First-principles data

monoclinic HfO₂ [P2₁/c], interstitial Mo (Moᵢ), charge +3, spin 1/2, about C1 symmetry, nucleus: O with 1 Mo at 2.09 Å, 3 Hf at 2.10 to 2.28 Å and 1 O at 2.40 Å, 2.09 Å from the atom with the most spin; HSE; p contribution to the site's PAW-sphere spin magnetisation 0.013 electrons
low quartz (SiO₂), Au substitutional on Si (Au_Si), charge -2, spin 1/2, about C1 symmetry, nucleus: O with 1 Si at 1.57 Å and 1 Au at 1.97 Å, 1.97 Å from the atom with the most spin, the higher in isotropic coupling's size of 2 such; HSE; p contribution to the site's PAW-sphere spin magnetisation 0.038 electrons